DFT results

the insertion of SiHCl into H3Ge-OH was studied in OrbMol (a learned potential, on PBE0 structures), where its insertion barrier height equals -53.96 kJ mol⁻¹ and its E(products) − E(reactants) equals -263.63 kJ mol⁻¹.
an amorphous Ti0.50(Si,Ge)0.50 contact to Si0.5Ge0.5 with Se substituting for Si in the film (site 5 of sample 21, neighbours: 7 Ti, 1 Ge) was studied in r²SCAN (VASP, relaxed), where its segregation energy ΔE_seg vs. bulk equals -2.66 eV, its electron Schottky barrier shift ΔφBn equals 0.115 eV and its dopant-induced volume change equals 8.21 Å3.
a (11-23) GB in ruthenium missing its loosely packed atom was studied in r2SCAN, where its average segregation energy per defect equals -2.20 eV, its γGB equals 2.22 J m-2, its excess volume equals 0.325 Å and its grain boundary specific resistivity equals 0.7628 fΩ m².
Within LDA (SIESTA, on a learned potential's structure, single-ζ), a Σ9(221) grain boundary in Mo, second form, with its roomy atom taken out, in a 3-fold cell is found to have a grain boundary specific resistivity of 0.869 fΩ m².
In for Si in plane 2 (site 1, with 4 Si as neighbours) at a contact of amorphous Ti0.50Si0.50 on Si, sample 13 was studied in PET-MAD (a learned potential, unrelaxed), where its segregation energy ΔE_seg vs. bulk equals -0.4 eV.
Within PET-MAD (a learned potential), a Σ17(530) copper grain boundary with one carbon atom in interstice 1 and another replacing the host atom at the spacious site is found to have an average segregation energy per defect of -0.154 eV, a γGB of 0.774 J m-2 and an excess volume of 0.670 Å.
Within HSE06 (CP2K, on a learned potential's structure), a single B hop via Si⁰-Si²⁺-O (Si(001)/SiO2 interface, model A, entry #34, r(Si-Si) = 2.38 Å, θ(Si-O-Si) = 142°) is found to have a ΔE of the hop of -0.147 eV and an activation barrier Ea for the diffusion jump of 0 eV.
Within kinetic Monte Carlo on r²SCAN (VASP, hop ceiling: 10), oxygen on W(110), after 100 L of O2 at 350 K is found to have a coverage of adsorbed oxygen of 0.73 ML.